Calculated properties

formula; functional; remark; result
reaction ZrBr4* → ZrBr3* + Br* on Si-terminated ZrSi2(021) (axes c < a < b); harmonic transition-state theory on rev-vdW-DF2; this method missed its lab check on barriers; "200 °C forward rate constant, log10(k/s⁻¹) 9.3; 300 °C forward rate constant, log10(k/s⁻¹) 9.9; 400 °C forward rate constant, log10(k/s⁻¹) 10.3; log10 of the site-normalized backward rate constant in s⁻¹ at unit coverages, 300 °C 2.1; log₁₀ of the surface reaction probability per collision from the gas phase at 300 °C 0.0"
elementary step CH₃NHCHCH₂* → CH₃NHCHCH* + H* at the Co/Si-terminated (100) surface of CoSi; harmonic transition-state theory on r2SCAN+rVV10//rev-vdW-DF2; "the same calculation in rev-vdW-DF2 missed its lab check on barriers; the slab's lower magnetic state isn't used"; "200 °C forward rate constant, log10(k/s⁻¹) 4.5; 300 °C forward rate constant, log10(k/s⁻¹) 6.3; 400 °C forward rate constant, log10(k/s⁻¹) 7.5; log10 of the site-normalized backward rate constant in s⁻¹ at unit coverages, 300 °C 9.2; log₁₀ of the surface reaction probability per collision from the gas phase at 300 °C 0.0"
RhCl₃* + Al* -> RhCl₂* + AlCl* on Rh (111); harmonic transition-state theory on RPBE//rev-vdW-DF2; no saddle, as the path falls straight to the products; "log10 k_fwd (s⁻¹ per site, unit coverages) at 200 °C 13.0; log10 k_fwd (s⁻¹ per site, unit coverages) at 300 °C 13.1; log10 k_fwd (s⁻¹ per site, unit coverages) at 400 °C 13.1"
splitting of surface-bound PO into adsorbed oxygen and phosphorus atoms on Ir(111); harmonic transition-state theory on RPBE//rev-vdW-DF2; -; "200 °C forward rate constant, log10(k/s⁻¹) -5.6; 300 °C forward rate constant, log10(k/s⁻¹) -2.4; 400 °C forward rate constant, log10(k/s⁻¹) -0.2; log10 of the site-normalized backward rate constant in s⁻¹ at unit coverages, 300 °C 3.1"
cleavage of hydrogen from surface-bound AlH(CH₃), with Al(CH₃) and H both staying adsorbed, on Al₃Ta(110) terminated by aluminum; harmonic transition-state theory on optB88-vdW//rev-vdW-DF2; the same calculation in rev-vdW-DF2 missed its lab check on barriers; "200 °C forward rate constant, log10(k/s⁻¹) 6.7; 300 °C forward rate constant, log10(k/s⁻¹) 8.0; 400 °C forward rate constant, log10(k/s⁻¹) 8.9"
reaction Ta(N(CH3)2)3(NH2)* → Ta(N(CH3)2)3* + NH2* on N-terminated ε-TaN(10-11); harmonic transition-state theory on r2SCAN+rVV10//rev-vdW-DF2; "the same calculation in rev-vdW-DF2 missed its lab check on barriers; a much lower path may exist"; "200 °C forward rate constant, log10(k/s⁻¹) 0.6; 300 °C forward rate constant, log10(k/s⁻¹) 3.1; 400 °C forward rate constant, log10(k/s⁻¹) 5.0; log10 of the site-normalized backward rate constant in s⁻¹ at unit coverages, 300 °C -3.1"
CHCHCHCCH* + O* -> CHCCHCHC* + OH* on Ru (10-11); harmonic transition-state theory on optB88-vdW//rev-vdW-DF2; the same calculation in rev-vdW-DF2 missed its lab check on barriers; "log10 k_fwd (s⁻¹ per site, unit coverages) at 200 °C 1.6; log10 k_fwd (s⁻¹ per site, unit coverages) at 300 °C 3.6; log10 k_fwd (s⁻¹ per site, unit coverages) at 400 °C 5.0; log10 of the site-normalized backward rate constant in s⁻¹ at unit coverages, 300 °C 5.1"
CH₃CH* + O* -> CH₂CH* + OH* on Ni (111); harmonic transition-state theory on RPBE//rev-vdW-DF2; -; "log10 k_fwd (s⁻¹ per site, unit coverages) at 200 °C -0.8; log10 k_fwd (s⁻¹ per site, unit coverages) at 300 °C 1.5; log10 k_fwd (s⁻¹ per site, unit coverages) at 400 °C 3.2; log10 of the site-normalized backward rate constant in s⁻¹ at unit coverages, 300 °C 4.4"
elementary step CH₃CH₂CH₃* → CH₃CHCH₃* + H* at the Ni/Si-terminated (111) surface of NiSi; harmonic transition-state theory on optB88-vdW//rev-vdW-DF2; the same calculation in rev-vdW-DF2 missed its lab check on barriers; "200 °C forward rate constant, log10(k/s⁻¹) 0.1; 300 °C forward rate constant, log10(k/s⁻¹) 2.2; 400 °C forward rate constant, log10(k/s⁻¹) 3.6; log10 of the site-normalized backward rate constant in s⁻¹ at unit coverages, 300 °C -4.5; log₁₀ of the surface reaction probability per collision from the gas phase at 300 °C -9.4"
the reaction CH3O* → HCHO* + H* on Al-terminated RuAl(100); harmonic transition-state theory on RPBE//rev-vdW-DF2; a structure isn't fully relaxed; "200 °C forward rate constant, log10(k/s⁻¹) -0.2; 300 °C forward rate constant, log10(k/s⁻¹) 2.1; 400 °C forward rate constant, log10(k/s⁻¹) 3.8; log10 of the site-normalized backward rate constant in s⁻¹ at unit coverages, 300 °C 5.9"
reaction HI* → H* + I* on Si-terminated HfSi(210) (axes b < c < a); harmonic transition-state theory on RPBE//rev-vdW-DF2; the saddle is mainly another motion than the bond's breaking; "200 °C forward rate constant, log10(k/s⁻¹) 12.1; 300 °C forward rate constant, log10(k/s⁻¹) 12.3; 400 °C forward rate constant, log10(k/s⁻¹) 12.4; log10 of the site-normalized backward rate constant in s⁻¹ at unit coverages, 300 °C 1.8; log₁₀ of the surface reaction probability per collision from the gas phase at 300 °C -0.7"
cyclo[CH(SiCl₂)CHCHCHCH](a) → Cp(a) + SiCl₂(a) step on a NbSi₂(10-12) slab with Si termination; harmonic transition-state theory on RPBE//rev-vdW-DF2; -; "200 °C forward rate constant, log10(k/s⁻¹) 8.5; 300 °C forward rate constant, log10(k/s⁻¹) 9.5; 400 °C forward rate constant, log10(k/s⁻¹) 10.2; log10 of the site-normalized backward rate constant in s⁻¹ at unit coverages, 300 °C 5.0"